{"formula": "monoclinic HfO2", "case": "interstitial N (N_i), M_tot = 0 μ_B at q = -1, M_tot = 1 μ_B at q = -2", "xc": "HSE06 + one-dimensional multiphonon theory", "remark": "one charge is never the lowest (negative U); the carrier changes its orbital on the way; one vibration describes it poorly; the host also self-traps holes; other routes probably dominate; such values missed their lab check badly, and real capture can be far faster", "direct NMP hole capture cross section, 300 K, charge state -2 [cm²]": 3e-23, "direct NMP hole capture cross section, 150 K, charge state -2 [cm²]": 6.6e-24, "direct NMP hole capture cross section, 450 K, charge state -2 [cm²]": 1.4e-22, "direct multiphonon hole capture coefficient at 300 K for the defect in charge state -2 [cm³/s]": 2e-16, "E_a of the hole-capture cross-section σ_p(T) around 300 K (initial charge state q = -2) [eV]": 0.09}